Computed values

formation of CuHCl2 from CuCl and HCl by gas-phase oxidative addition; PBE0-D3(BJ)//ωB97X-D3(BJ) (remark: the same calculation in ωB97M-V missed its lab check on activation energies); Δ‡H at 298 K (triplet PES, referenced to separated reactants) 213.2 kJ mol⁻¹
aqueous ligand substitution [Ti(C2H3O2)(OH)3(H2O)] + C2H4O2 → [TiO(C2H3O2)2(H2O)2] + H2O, ligand, in any protonation state: acetate; PBE0-D3(BJ)/SMD//B3LYP-D4 with 12 explicit outer waters (remark: not checked against measurements, and ωB97M-V/SMD's mean absolute error on binding constants is 1.8 log units); logarithm of the equilibrium constant (log_10 K) at 25 °C 1.0
clean AlAs(110), band of the symmetric C-H stretch of CH3 bonded to C (3 modes per cell) at the reacting site after the step AsH2C(CH3)3(g) → AsHC(CH3)3* + H* (at two bonded surface atoms (bare Al and bare As)), 1.4 nm² cell; rev-vdW-DF2 (remark: not checked against measurements; the product may have lower forms); IR intensity per cell with the field normal to the surface 46 km/mol
interstitial O near the interface of amorphous HfO2 on amorphous In3GaZn2O8, 1.8 Å into the amorphous In3GaZn2O8 from interface 1, bonded to 1 Hf + 1 O at charge +2, bonded to 1 Hf + 2 Zn at charge -2; HSE06 hybrid DFT (remark: one site in one model; shallow levels aren't counted; its depth differs with its charge); thermodynamically stable charge state with EF at the valence band maximum of amorphous In3GaZn2O8 2 e; defect charge state with the Fermi level at the conduction band edge of amorphous In3GaZn2O8 -2 e
gaseous NbCl5(AsH3), name: (arsine)pentachloroniobium; ωB97M-V//ωB97X-D3(BJ) (remark: not checked against measurements; DFT may falsely share the charge between the ion's pieces); adiabatic ionization energy (AIE) with the cation as a loose complex of fragments 9.17 eV
otherwise clean Si0.5Ge0.5(001)-2×1, strained to the lattice of Si (−2.0%), reaction H* + H* → H2(g) (recombinative desorption) at neighbouring atoms of two dimers in one row (Si-H and Ge-H), 2.36 nm² cell; HSE06-D3(BJ)//r2SCAN+rVV10 (remark: r2SCAN+rVV10 missed its lab check on barriers; a higher saddle may lie on the way; its electronic state is in doubt; one random arrangement of the alloy); Ea 2.51 eV; activation energy of the reverse reaction starting from the adsorbed products 1.00 eV
amorphous In-Ga-Zn-O (In:Ga:Zn = 4:2:3), O atom (bonded to 1 Ga and 3 Zn; 3.86 Å from the defect) at an O vacancy (charge +2; the missing O was bonded to 2 In, 1 Ga and 1 Zn; nearest metals Zn at 2.0 Å, In at 2.2 Å, Ga at 2.3 Å, In at 2.6 Å and Zn at 3.1 Å); LAK on r2SCAN geometries (remark: such values missed their lab check; a learned potential made the glass); nuclear quadrupole coupling constant C_Q of ¹⁷O 2.12 MHz
low-density amorphous InGaZnO4 (5.53 g/cm³), O atom (bonded to 2 In and 1 Ga; 3.12 Å from the defect) at an O vacancy (charge +2; the missing O was bonded to 1 In, 1 Ga and 1 Zn; nearest metals Ga at 2.0 Å, Zn at 2.1 Å, In at 2.3 Å, Ga at 2.6 Å and Ga at 3.3 Å); r2SCAN meta-GGA (remark: such values missed their lab check; a learned potential made the glass; includes a lasting rearrangement of the glass); nuclear quadrupole coupling constant C_Q of ¹⁷O 5.38 MHz; ηQ 0.57
InGaZnO4 (R3m) doped with silicon to 4.9×10²⁰ atoms/cm³ (4% of the indium sites), non-SOC calculation, crystal with distinct Ga and Zn layers, ordered array of charge-neutral dopants, undoped lattice constants from r2SCAN; LAK on r2SCAN geometries (remark: the same calculation in HSE06 missed its lab check); computed ΔEg (undoped host, same electron density, jellium background) 0.006 eV; optical band gap widening (undoped host, same electron concentration, jellium background) 0.773 eV; optical effective mass for the same electron doping modelled by a uniform neutralising background instead of dopants 0.359 m_e; unscreened plasma frequency of the undoped host with the same number of electrons in a jellium background 1.37 eV
4H-SiC in #186, (C_i + N_i) complex, 4H polytype, charge 0, spin 1/2, about C1 symmetry, nucleus: Si with 4 C at 1.85 to 1.91 Å, 2.44 Å from the atom with the most spin, mean of 2 alike; PBEsol on HSE06 geometries (remark: this charge is never the stable one; the isotropic part lacks core polarization); isotropic HFCC of ²⁹Si -41.7 MHz; ²⁹Si dipolar hyperfine coupling T (A∥ = a_iso + 2T) -3.14 MHz
splitting in aqueous solution, by the F⁻ anion with the NH4⁺ cation, of the Si–N bond in the Si(NHSiH3)2(OH)-NHSiH3 cluster used to model silicon nitride, associative mechanism, 3 additional explicit waters, preformed etchant complex at 1 mol/L; LC-ωPBE-D3(BJ)/SMD//B3LYP-D4 (remark: this method missed its lab check; a lower path may exist; ωB97M-V's Si-N barriers are far below those from measured etch rates); Gibbs free energy of activation ΔG‡ at 25 °C for the greatest climb from the reactants or any previously reached minimum 84.0 kJ mol⁻¹; log10 of the Eyring rate constant per bond (s⁻¹) at 25 °C and 1 M preassociated etchant -1.9
gaseous Sb(OH)2; PBE0-D3(BJ); permanent electric dipole moment 0.24 D; HOMO energy level -5.68 eV; computed HOMO/LUMO gap, ΔEH-L 3.16 eV; E_ZPVE 66.7 kJ mol⁻¹; standard-state entropy at 298 K 320 J/(mol K); harmonic vibrational frequency of the most intense IR band 3876 cm^-1